When orthorhombic GdNiIn2 [Cmcm, #63] is calculated with PET-OMat-S (machine-learned potential), the V/N is 21.3 Å3/atom.
We ran PBEsol+DMFT on orthorhombic La4NiPdN4 [Cmmm, #65] (biaxially strained by +2.4% in the (001) plane) and found that its calculated band gap Eg is 0.00 eV.